{"formula": "the reaction SiF2N(CH3)2* → N(CH3)2* + SiF2* on Si-terminated tetragonal MoSi2(112)", "xc": "RPBE//rev-vdW-DF2", "transition-state energy relative to the adsorbed reactant [eV]": 0.55}
{"formula": "Pca21-phase HfO2 in which Zr fills adjacent cation planes normal to a in turn, on 25% of the cation sites", "case": "fully relaxed Hf24Zr8O64 supercell", "xc": "HSE", "remark": "not checked against measurements", "direction-averaged optical permittivity": 4.49}
{"formula": "gas-phase reaction SbH2(OSiMe3) → SbH2 + OSiMe3", "xc": "CCSD(T)//PBE0-D3(BJ)", "remark": "not checked against measurements", "BDE_298 [kJ/mol]": 339.2}
{"formula": "gaseous AlMe2(NiPr2)⁺", "case": "doublet, cation of: (diisopropylamido)dimethylaluminium", "xc": "ωB97X-D3(BJ)", "net Hirshfeld charge on the Al atom [e]": 0.60, "Hirshfeld fragment charge per coordinated methyl group [e]": -0.11, "Hirshfeld charge on the diisopropylamido ligand [e]": 0.62, "Hirshfeld spin population ρ_spin(Al)": 0.03, "Hirshfeld spin population of each methyl group bound to the central atom": 0.02, "Hirshfeld spin population on the diisopropylamido ligand": 0.94}
{"formula": "atomic Cl adsorbed on α-cristobalite SiO2(101) with 4.9 Si-CH3 per nm²", "case": "coverage 0.61 per nm²", "xc": "r2SCAN+rVV10", "remark": "not checked against measurements; at best metastable, as a reacted form is lower in r2SCAN+rVV10", "energy of adsorption, negative when adsorption is favorable [eV]": -0.33, "energy of adsorption from half an isolated Cl2 molecule [eV]": 0.98}
{"formula": "amorphous Ga-Zn oxide (Ga:Zn = 5:1)", "case": "Ga atom (bonded to 4 O; 3.83 Å from the defect) at an O vacancy (charge 0; the missing O was bonded to 3 Ga; nearest metals Ga at 1.6 Å, Ga at 1.6 Å, Ga at 2.3 Å, Ga at 3.3 Å and Ga at 3.7 Å)", "xc": "LAK on r2SCAN geometries", "remark": "such values missed their lab check; a learned potential made the glass", "C_Q (e²qQ/h) of ⁷¹Ga [MHz]": -15.4}
{"formula": "gas-phase ion-pair formation e⁻ + CH2=CMeCOOMe → CH3OCO⁻ + CH3CCH2⁺ + e⁻", "case": "parent molecule: methyl methacrylate", "xc": "PBE0-D3(BJ)//ωB97X-D3(BJ)", "remark": "not checked against measurements", "reaction threshold energy from thermochemistry at 0 K [eV]": 10.63}
{"formula": "Ni/Si-terminated NiSi(111) with adsorbed SiCl2N(CH3)2", "xc": "optB88-vdW//rev-vdW-DF2", "remark": "the same calculation in rev-vdW-DF2 missed its lab check", "ΔE_form against gas-phase CH4, NH3, SiH4, HCl and H2 [eV]": -2.12}
{"formula": "H interstitial close to the Si(001)/Si3N4 interface", "case": "1.0 Å into the Si from interface 1, bonded to 1 N at charge +1, bonded to 1 Si at charge -1, Fermi level at the VBM of Si, against H2 molecules", "xc": "HISS", "remark": "one site in one model; not checked against measurements", "E_f (q = +1) [eV]": -0.49, "E_f (q = 0) [eV]": 0.78, "E_f (q = -1) [eV]": 1.63}
{"formula": "the gas-phase dissociation TeS → Te + S", "xc": "PBE0-D3(BJ)//ωB97X-D3(BJ)", "remark": "not checked against measurements", "BDE at 0 K [eV]": 3.41}
{"formula": "dissociation of Ta(NH)I4* into TaNI4* and H* on N-terminated ε-TaN(10-11)", "xc": "rev-vdW-DF2", "remark": "this method missed its lab check; only an estimate, as no saddle converged; further bonds break past the saddle", "transition-state energy relative to the adsorbed reactant [eV]": 0.72}
{"formula": "gaseous CH2tBu", "case": "name: neopentyl radical", "xc": "ωB97M-V//ωB97X-D3(BJ)", "AEA [eV]": 0.12}
{"formula": "wurtzite AlN with La on 25% of the cation sites, with the dopants filling whole columns along c", "case": "stress-free, Al36La12N48 cell", "xc": "GGA-PBEsol", "remark": "the same calculation in r2SCAN+rVV10 missed its lab check", "ε_∞,⊥": 6.23, "ε∞ (E ∥ c)": 5.97}
{"formula": "V_In with 2 added H near the a-Al2O3/a-In3GaZn2O8 interface", "case": "2.3 angstroms inside the In3GaZn2O8 (amorphous) from interface 1", "xc": "HSE", "remark": "one site in one model", "total spin magnetic moment (q = +1) [μ_B]": 0.00}
{"formula": "a-Si3N4 slab terminated by NH2 (4.3 nm⁻²) and NH (4.3 nm⁻²)", "case": "reaction Ru(tmm)(CO)3 → Ru(tmm)(CO)2* + CO (Ru(tmm)(CO)3 = tricarbonyl(trimethylenemethane)ruthenium), 1.16 nm² surface unit cell", "xc": "rev-vdW-DF2//r2SCAN+rVV10", "remark": "not checked against measurements; its edge-sharing tetrahedra may be unusually reactive; one patch of a glass that a learned potential made; the slab has a lower form", "final-state energy with products adsorbed, relative to reactants at infinite separation [eV]": 0.30, "energy of the separated products relative to the separated reactants [eV]": 0.50, "by-product desorption energy [eV]": 0.20}
{"formula": "formation of rearranged Pt(OAc)⁻ and neutral OAc by DEA to gaseous Pt(OAc)2", "xc": "PBE0-D3(BJ)//ωB97X-D3(BJ)", "remark": "not checked against measurements", "reaction threshold energy from thermochemistry at 0 K [eV]": 2.59}